Simulation summary

Ir(C2H4)2(acac) adsorbed on Ir(211) precovered with 7.7 NH per nm², 1.82 nm² cell, acac: acetylacetonate | rev-vdW-DF2 | net Bader charge of the adsorbate -0.03 e | ΔWF on adsorption 0.05 eV | highest harmonic vibrational frequency of the adsorbate 3104 1/cm
cleavage of the Sc–O bond by H3PO4 in water for the Sc(OH)F(H2O)-OSc(OH)2(H2O) cluster model of Sc2O3, 3 added explicit waters, c(etchant) = 1 mol/L, via initial addition of the new group to the metal | ωB97M-V/SMD//B3LYP-D4 (remark: this method missed its lab check; the metal has fewer neighbors than in many solids, so may react far more easily than its film; the metal may hold too few waters; ωB97M-V's barriers on metals are below measured ones; forms with a further bridge, which can be much lower, were left out) | free energy of activation ΔG_act (25 °C, max. rise from reactants or any prior minimum) 51.0 kJ/mol | log10 k (Eyring, per bond, k in s⁻¹, 25 °C, 1 M etchant) 3.9
O out-diffusion at the stepped Ru(10-15) surface, weakest-bound O_ads of 15 per cell (14.8 atoms nm⁻²), starting 2.15–4.3 Å below the surface and ending in the first 2.15 Å below it, both at minimum-energy sites, coadsorbates staying on the surface | BEEF-vdW + harmonic transition-state theory on rescaled rev-vdW-DF2 geometries and vibrations (remark: not checked against measurements) | log10 of the rate coefficient in 1/s at 200 °C -1.0 | log10 of the rate coefficient in 1/s at 300 °C 1.5 | log10 of the rate coefficient in 1/s at 400 °C 3.2
GaN, Rh-for-Ga substitution, charge -1, spin 3/2, about C3v symmetry, nucleus: Ga with 4 N at 1.90 to 1.96 Å, 3.2 Å from the atom with the most spin, mean of 3 alike | DD-PBE0 on HSE06 geometries (remark: the isotropic part lacks core polarization) | A_iso(⁶⁹Ga) -0.45 MHz | axial hyperfine coupling constant b of ⁶⁹Ga (with A∥ = a + 2b) -0.60 MHz
Al(C2H5)3 adsorbed on Al-terminated Al3Ta(110) precovered with 15.1 F per nm², in-plane cell area 1.4 nm² | optB88-vdW//rev-vdW-DF2 (remark: the same calculation in rev-vdW-DF2 missed its lab check on clean surfaces; the surface itself rearranges; the layer has a lower arrangement that the search missed; the search may have missed a lower arrangement of the layer; may include a further rebuilding of the surface) | Ead (negative = bound) -1.26 eV
amorphous indium zinc oxide with an atomic In:Zn ratio of 1:2, O atom (bonded to 2 In and 2 Zn; 2.88 Å from the defect) at an O vacancy (charge 0; the missing O was bonded to 2 In and 2 Zn; nearest metals In at 1.7 Å, Zn at 2.1 Å, Zn at 2.4 Å, In at 2.6 Å and Zn at 3.2 Å) | HSE06 on r2SCAN geometries (remark: such values missed their lab check; a learned potential made the glass; it may ionize in a larger cell) | electric quadrupole coupling constant C_Q of the O-17 nucleus 0.71 MHz
gaseous Ge(OH), name: hydroxogermanium | binary-encounter-Bethe (BEB) theory on G0W0 levels//ωB97X-D3(BJ) (remark: not checked against measurements) | Maxwellian EII rate coefficient at kT_e = 2 eV 6.9e-16 m³/s | Maxwellian EII rate coefficient at kT_e = 3 eV 3.3e-15 m³/s | Maxwellian EII rate coefficient at kT_e = 5 eV 1.4e-14 m³/s | Maxwellian EII rate coefficient at kT_e = 10 eV 5.4e-14 m³/s
amorphous Ga2O3 (a-Ga2O3), O atom (neighbours Ga at 1.83 Å (which has 4 O), Ga at 1.88 Å (4 O), Ga at 1.90 Å (4 O); 3.37 Å from the defect) at an O vacancy holding one H (charge -1; as H on metal; the missing O was bonded to 3 Ga; nearest metals Ga at 1.9 Å, Ga at 2.0 Å, Ga at 2.2 Å, Ga at 3.0 Å and Ga at 3.2 Å) | HSE06 on r2SCAN geometries (remark: such values missed their lab check; a learned potential made the glass; metals trap two of the electrons) | electric quadrupole coupling constant C_Q of the O-17 nucleus 6.13 MHz | asymmetry ηQ of the quadrupole coupling tensor 0.41
amorphous mixed oxide of indium, gallium and zinc in the atomic proportions 3:2:1, Ga atom (bonded to 5 O; 3.98 Å from the defect) at interstitial H (charge -1; as H on metal; nearest metals In at 1.8 Å, In at 1.9 Å, Ga at 2.9 Å, Ga at 3.0 Å and Ga at 3.1 Å) | LAK on r2SCAN geometries (remark: such values missed their lab check; a learned potential made the glass; usually not the lowest form at this charge; includes a lasting rearrangement of the glass) | gallium-71 quadrupolar coupling C_Q -16.6 MHz
monoclinic Al7ScN8 (space group Cm, no. 8), Re-for-Al substitution, atomically ordered alloy, substitution at the 2a Wyckoff site, 4 neighbouring N atoms, average site–N distance 1.91 Å | HSE06 hybrid DFT (remark: spin-orbit coupling matters here, and is left out; less sure for a partly filled d or f shell; the host's gap may be too narrow) | (0/-) charge transition level above the VBM 3.97 eV | (0/-) charge transition level below the CBM 1.38 eV | (-/2-) charge transition level above the VBM 4.66 eV | (-/2-) charge transition level below the CBM 0.68 eV
substitutional defect (OH2)_Se in an unsupported 2H-WSe2 monolayer | rev-vdW-DF2 (remark: the same atoms are lower as another defect; such values missed their lab check) | (+/0) charge transition level above the VBM 0.11 eV | (+/0) charge transition level below the CBM 1.49 eV | vacuum-referenced (+1/0) charge transition level -5.21 eV
TiN(111)/t-HfO2(100)/TiN(111) capacitor (P42/nmc film, N-terminated electrodes) under short-circuit boundary conditions, 8-cation-layer film on the polar-phase lattice, indexed pseudocubically, 4-fold axis in the plane parallel to the polar phase's long axis, rock-salt TiN coherently strained to the film, sharp interfaces, monodomain | PBEsol on r2SCAN+rVV10 geometries (remark: the same calculation in HSE06 missed its lab check; an electrode reconstructed) | ΦBn averaged over both interfaces 1.65 eV | (Φp,top + Φp,bottom)/2 2.83 eV
4H-SiC (P63mc) with Ti on 6.25% of the Si sites (3.0×10²¹ cm⁻³), periodic array of neutral dopants, site beside 4 C (quasi-cubic), at the undoped r2SCAN lattice, site symmetry 3m, no spin-orbit coupling | HSE06 on r2SCAN geometries (remark: not checked against measurements; another form is close in energy, and other methods may prefer it) | ΔE of the lowest split CBM level (doped minus undoped) -0.104 eV | spectral weight of the lowest level of the split conduction band edge 40 % | shift with doping of the next-to-lowest level of the split conduction band minimum (CBM) -0.053 eV | fraction of conduction-band-edge spectral weight in the second lowest of the split levels 40 % | ΔE on doping (3rd-lowest sublevel of the split CB edge) 0.501 eV | spectral weight of the third-lowest CBM-derived level 8 %
beta-Si3N4, Mg-for-Si substitution adjacent to Si on the N site, charge -2, spin 1/2, on the N site with 3 Si at a mean 1.74 Å, about Cs symmetry, nucleus: N with 2 Si at 1.65 to 1.66 Å and 1 Mg at 1.95 Å, 2.8 Å from the atom with the most spin, mean of 2 alike | PBEsol on HSE06 geometries | ¹⁴N isotropic hyperfine coupling constant 12.0 MHz | dipolar hyperfine coupling T of ¹⁴N (A∥ = A_iso + 2T) 2.63 MHz | e²Qq/h (¹⁴N) 1.32 MHz | net unpaired spin inside the atomic Voronoi polyhedron 0.055 electrons
Si0.5Ge0.5(100)(2×1) with two H per dimer (one on each atom), etch step (*Ge)(*Si)(*SiH)GeH + HF(g) → (*Ge)(*SiH)GeHF + *SiH (HF breaking the Ge-Si back bond), initial Ge coordination: H 1.54, Si 2.40, Si 2.46, Ge 2.44 Å, 2.40 Å bond broken, cell area 1.22 nm² | r2SCAN+rVV10 (remark: not checked against measurements; one random arrangement of the alloy) | E_ads of the reactant (negative if bound) -0.24 eV | reaction energy from separated reactants to product 0.24 eV
an extra Mo atom in amorphous Y2Si2O7, charge 0, mean over cells' lowest sites | r2SCAN meta-GGA (remark: this method missed its lab check; a learned potential made the glass) | nearest-neighbour distance from Mo 1.98 Å
amorphous In2O3 (a-In2O3), O atom (bonded to 3 In at 2.10 to 2.11 Å), sample 7, generated by quenching, no defect introduced | LAK on r2SCAN geometries (remark: such values missed their lab check; a learned potential made the glass) | electric quadrupole coupling constant C_Q of the O-17 nucleus 3.89 MHz
amorphous In-Ga oxide (In:Ga = 1:1), O atom (neighbours Ga at 1.84 Å (which has 4 O), Ga at 1.85 Å (4 O), In at 2.20 Å (6 O)), defect-free, quenched sample 6, 1 eV broadening, energy scale calibrated to ZnO's measured peak | LAK with a full core hole on r2SCAN geometries (remark: such values missed their lab check; a learned potential made the glass) | E_onset (O K-edge, σ = 0.25 Mb) 532.44 eV | intensity-weighted mean energy of the O K-edge absorption (528–548 eV) 538.70 eV | O K-edge NEXAFS peak position (1st of 3) 534.4 eV | energy position of oxygen K-edge XANES peak 2 of 3 538.5 eV | position of the 3rd of 3 oxygen K-edge X-ray absorption peaks 543.3 eV
isolated Pt adatom on the clean, W-terminated WC(0001) surface | r2SCAN+rVV10 | shortest interatomic distance to W at the equilibrium adsorption site (lowest in energy) 2.56 Å | zad − z_top(clean) at the lowest-energy site 1.92 Å | Bader charge at the lowest-energy site -0.77 e | magnitude of the Hirshfeld atomic spin population N↑ − N↓ of the adatom at the minimum-energy site 0.00 μB
amorphous gallium zinc oxide with an atomic Ga:Zn ratio of 5:1, O atom (of a hydroxyl; neighbours Ga at 1.88 Å (which has 4 O), Ga at 1.91 Å (5 O); H at 0.997 Å; 1.0 Å from the defect) at interstitial H (charge +1; as a hydroxyl; nearest metals Ga at 2.5 Å, Ga at 2.6 Å, Ga at 2.6 Å, Ga at 2.7 Å and Ga at 3.3 Å) | HSE06 on r2SCAN geometries (remark: such values missed their lab check; a learned potential made the glass; includes a lasting rearrangement of the glass) | electric quadrupole coupling constant C_Q of the O-17 nucleus 6.66 MHz | asymmetry ηQ of the quadrupole coupling tensor 0.49
bare AlN(10-10), band of the antisymmetric deformation of CH3 bonded to N (mixed with the umbrella of CH3 bonded to N; 17 modes per cell) at the reacting site after the step Hf(NMe2)4 → Hf(NMe2)3* + NMe2*, 0.9 nm² cell | r2SCAN+rVV10 (remark: the product may have lower forms) | assigned motion's contribution to the vibrational band 80 %
gas-phase silylation Co(EtCp)2 + SiH4 → Co(EtCp)(SiH3) + EtCpH, EtCpH: 1-ethylcyclopentadiene | PBE0-D3(BJ)//ωB97X-D3(BJ) (remark: not checked against measurements; the saddle lies below the separated products; part of the path wasn't followed, so the barrier may be higher) | enthalpy of the doublet transition state relative to the separated reactants at 298 K 109.9 kJ/mol
reaction AlH2(N(CH3)2)* → AlH(N(CH3)2)* + H* on Al/Cu-terminated θ-CuAl2(101) | harmonic transition-state theory on RPBE//rev-vdW-DF2 | log10 k_fwd (s⁻¹) at 200 °C 9.9 | log10 k_fwd (s⁻¹) at 300 °C 10.5 | log10 k_fwd (s⁻¹) at 400 °C 10.9 | log10 of the reverse rate constant in s⁻¹ at 300 °C, per site at unit coverages 9.8 | log10 of the probability of reaction per surface impingement from the gas at 300 °C 0.0
amorphous indium zinc oxide with an atomic In:Zn ratio of 1:1, O atom (bonded to 2 In and 2 Zn; 3.97 Å from the defect) at an O vacancy holding one H (charge +1; as H on metal; the missing O was bonded to 3 In and 1 Zn; nearest metals Zn at 1.8 Å, In at 2.2 Å, In at 2.3 Å, In at 2.8 Å and In at 2.9 Å) | LAK on r2SCAN geometries (remark: such values missed their lab check; a learned potential made the glass) | electric quadrupole coupling constant C_Q of the O-17 nucleus 2.59 MHz
structurally distorted (100)-oriented cubic TaN with a bare surface, O atom (bonded to Ru, and to Ta of the surface; one of 4 alike) of intact adsorbed RuO4, coverage 0.65 × 10¹⁴ cm⁻² | r2SCAN ΔSCF on r2SCAN+rVV10 geometries (remark: its lab check passed, but had no case like this; the thin slab distorts; the surface is metastable, as it has a lower form; partly dissociated, with a bond stretched by over 18%; may be in another magnetic state; the slab is probably too thin, so it may be 0.4 eV off; a bond of the surface opens) | binding energy of the O 1s photoemission line (zero at the Fermi level, calibrated using one measured line) 530.07 eV
hydroxylated (-111) surface of monoclinic HfO2 with 2.3 terminal and 2.3 bridging OH groups per nm², C atom (in C11H19O2; bonded to 4 C; one of 2 alike) of reacted 2,2,6,6-tetramethyl-3,5-heptanedione (enol) (split into C11H19O2 (on Hf) and H (on O)), coverage 0.57 × 10¹⁴ cm⁻² | r2SCAN on r2SCAN+rVV10 geometries (remark: other products may be lower) | ground-state q_Bader(C) 0.07 e | Bader charge on core-ionised C, counting the hole's positive charge -0.99 e | increase in the adsorbate's Bader electron population with the core hole (an overestimate of the charge transfer) 0.11 | range (max − min) of C 1s shifts over like atoms in the initial-state approximation 0.06 eV
0.25 ML O(fcc)/Pt(111)-(2×2), C atom (in C5H5; bonded to H and 2 C, and to Pt of the surface; one of 3 alike) of the adsorbed product of the step RuCp2 → Ru(C5H5)* + C5H5*, coverage 0.94 × 10¹⁴ cm⁻² | RPBE ΔSCF on r2SCAN+rVV10 geometries (remark: its lab check passed, but had no case like this; the program warned about the relaxation's electronic state; the product may have lower forms) | binding energy of the C 1s photoemission line (zero at the Fermi level, calibrated using one measured line) 283.79 eV
hexagonal La2O3, Hf-for-La substitution adjacent to a Zr-for-La substitution, charge +1, spin 1/2, about Cs symmetry, nucleus: Hf with 6 O at 2.12 to 2.14 Å, part of the defect, 4.0 Å from the atom with the most spin | r2SCAN on HSE06 geometries (remark: this charge is never the stable one; the isotropic part lacks core polarization) | isotropic component of the ¹⁷⁷Hf hyperfine tensor 17.4 MHz | dipolar ¹⁷⁷Hf hyperfine coupling constant T (A∥ = a_iso + 2T) 0.57 MHz
reaction Mo(CH2CHCH2)Cp(CO)2* → Mo(CH2CHCH2)Cp(CO)* + CO* on Mo(321) precovered with 6.6 CO per nm², in-plane cell area 1.67 nm² | RPBE//rev-vdW-DF2 (remark: an adsorbate's ring lies on the surface, and has nearly left its metal; the saddle has no imaginary mode on a rigid slab; the saddle is mainly another motion than the bond's breaking) | forward activation barrier from the adsorbed reactant 0.13 eV
m-ZrO2, N-for-O substitution adjacent to a Sr-for-Zr substitution, charge +3, on the O site with 3 Zr at 2.05 to 2.16 Å, atom: Sr with 9 O at 2.20 to 3.12 Å and 1 N at 2.72 Å, part of the defect | PBEsol ΔSCF on r2SCAN geometries (remark: such values missed their lab check, which had only other elements) | Sr 3d core-level shift with respect to Sr_Zr in the -2 charge state 2.72 eV
amorphous mixed oxide of indium, gallium and zinc in the atomic proportions 4:1:1, In atom (with a share of the trapped electrons; neighbours O at 2.13, 2.15 and 2.23 Å; nearest metal In at 2.89 Å; 2.62 Å from the defect) at interstitial H (charge -1; as a hydroxyl; nearest metals In at 2.6 Å, In at 2.7 Å, In at 2.7 Å, In at 2.7 Å and In at 2.7 Å) | HSE06 on r2SCAN geometries (remark: such values missed their lab check, which had only other elements; a learned potential made the glass; the structure isn't a minimum in HSE06; it may ionize in a larger cell; metals trap two of the electrons, and in HSE06 such forms are almost never as stable as charge +1) | ¹¹⁵In NMR quadrupolar coupling parameter C_Q -201 MHz | asymmetry ηQ of the quadrupole coupling tensor 0.69
amorphous indium zinc oxide with an atomic In:Zn ratio of 1:3, O atom (of a hydroxyl; neighbours Zn at 2.06 Å (which has 4 O), Zn at 2.07 Å (4 O), In at 2.18 Å (6 O); H at 0.979 Å; 0.98 Å from the defect) at interstitial H (charge +1; as a hydroxyl; nearest metals Zn at 2.3 Å, Zn at 2.5 Å, Zn at 2.5 Å, Zn at 2.5 Å and In at 2.6 Å) | r2SCAN ΔSCF (remark: a learned potential made the glass; without the cell's charged background, about 0.2 eV higher per unit of positive charge) | O 1s core-level binding energy shift relative to the O average in the defect-free film 1.96 eV